Simulation summary

At the DFT-HSE06 level, a free-standing 2D crystal of Zr2S2SeTe shows a theoretical E_gap of 0.7 eV. According to DFT-r2SCAN, ScLiAs2O7 (space group C2, #5) has a theoretical E_gap of 4.4 eV. At the rSCAN level, SnGe4Se5 (space group R3m) (remark: doubtful: it relaxed to a cell whose proportions differ from the given one's by over 8%) shows a theoretical E_gap of 0.4 eV. At the PBE0 level, tetragonal ZrOS (space group P4/nmm, #129) (-2% uniaxial strain along [110]) shows a theoretical E_gap of 2.2 eV. At the DFT-PBE level, Hg6Se5Te (space group P3m1, #156) shows a theoretical E_gap of 0.0 eV. According to WC, Na6S5O (space group P3, #143) has a theoretical E_gap of 0.8 eV. According to HSE06@PBE, PtRb2C2 (space group P-3m1, #164) has a theoretical E_gap of 1.9 eV. According to DFT-PBEsol, AlInPSb (space group R3m, #160) (+1.2% biaxial strain in the (0001) plane) has a theoretical E_gap of 0.0 eV. At the DFT-PBE level, Bi7Cs3Se12 (space group Cm, #8) (+2% uniaxial strain along [100]) shows a theoretical E_gap of 0.6 eV. According to PBE0@PBE, Al3InO6 (space group R3, #146) has a theoretical E_gap of 5.9 eV. At the HSE06@PBE level, ZnPt3O6 (space group Cmmm, #65) (+0.5% uniaxial strain along [100]) shows a theoretical E_gap of 1.3 eV. According to vdW-DF2, Zn3S2Se (space group Cm, #8) has a theoretical E_gap of 1.2 eV. According to DFT-r2SCAN, AlGaCo2 (space group P4/mmm, #123) has a theoretical E_gap of 0.0 eV. At the DFT-PBE level, Ge2ZrNbO6 (space group P4/mmm, #123) shows a theoretical E_gap of 0.0 eV. According to optB88-vdW, PdAu3Cu (space group P3m1) has a theoretical E_gap of 0.0 eV. At the DFT-PBEsol level, Ni3Pt2Fe3 (space group Pmmm, #47) (+1% biaxial strain in the (010) plane, other dimensions held) shows a theoretical E_gap of 0.0 eV.